Simulation summary

Sr<sub>3</sub>AlO<sub>4</sub>F (space group I4/mcm, tetragonal), lanthanum incorporated on the strontium sublattice (10-fold site), on 1 of 12 sublattice sites
functional: HSE06 hybrid DFT
remark: doubtful: it includes the strain energy of another functional's geometry
substitution energy: 2.1 eV

CoIrSi<sub>4</sub> (space group P4/mmm, tetragonal), gold incorporated on the iridium sublattice, on 1 of 4 sublattice sites
functional: LAK
remark: doubtful: it includes the strain energy of another functional's geometry
substitution energy: 2.4 eV

tetragonal zircon BiVO4 (space group I41/amd), P substituting for Bi, 1 in 6
functional: GGA-PBEsol
substitution energy: 0.8 eV

NaScIn<sub>2</sub>Cl<sub>6</sub> (space group R3, rhombohedral), tellurium incorporated on the chlorine sublattice (next to 1 Na and 1 Sc), on 1 of 18 sublattice sites
functional: HSE06 hybrid DFT
remark: doubtful: it includes the strain energy of another functional's geometry
substitution energy: 2.6 eV

β-AgAlO<sub>2</sub>, cadmium incorporated on the aluminum sublattice, on 1 of 8 sublattice sites
functional: r2SCAN meta-GGA
substitution energy: 7.3 eV

VTi3C3N (space group R3m), O substituting for N, 1 in 4
functional: GGA-PBEsol
substitution energy: -1.7 eV

MnFeZrSi2 (space group I-4m2), Mo substituting for Zr, 1 in 5
functional: r2SCAN meta-GGA
substitution energy: 2.7 eV

rhombohedral BiLi2RbCl6 (space group R-3, no. 148), Pb dopant on a Bi site, 1 of 4 replaced
functional: HSE06 hybrid DFT
substitution energy: 1.0 eV

Y<sub>5</sub>Sb<sub>3</sub> (space group P6<sub>3</sub>/mcm, hexagonal), lutetium incorporated on the yttrium sublattice (15-fold site), on 1 of 20 sublattice sites
functional: PET-MAD-S 1.6 (machine-learned potential)
substitution energy: 0.4 eV

SiO<sub>2</sub> (space group C2/m, monoclinic), arsenic incorporated on the oxygen sublattice (site 8 of 8), on 1 of 24 sublattice sites
functional: GGA-PBEsol
substitution energy: 6.3 eV

L12 CoPt<sub>3</sub>, beryllium incorporated on the cobalt sublattice, on 1 of 8 sublattice sites
functional: AM05
remark: doubtful: it includes the strain energy of another functional's geometry
substitution energy: -0.9 eV

rock-salt MgSe, tellurium incorporated on the selenium sublattice, on 1 of 27 sublattice sites
functional: GGA-PBEsol
substitution energy: 1.1 eV

ZrRhZnIn (space group F-43m), W substituting for Zr, 1 in 8
functional: HSE06 hybrid DFT
remark: doubtful: it includes the strain energy of another functional's geometry
substitution energy: 2.6 eV

GaAl3P2Sb2 (space group Amm2), In substituting for Ga, 1 in 4
functional: r2SCAN meta-GGA
substitution energy: 0.1 eV

Zr<sub>2</sub>TiSe<sub>3</sub>Te<sub>3</sub> (space group P3m1, trigonal), arsenic incorporated on the selenium sublattice (site 3 of 3), on 1 of 12 sublattice sites
functional: r²SCAN+D3(BJ)
substitution energy: 1.9 eV

HfZrTiPd4As4 (space group Pm), Sc substituting for Zr, 1 in 4
functional: GGA-PBEsol
substitution energy: -0.2 eV